DFT results

When Fm-3m Ca(110) on F-43m ZnS(110) is calculated with r2SCAN+rVV10 (remark: this method failed a lab check: work of separation), the separation work is 1.82 J m-2.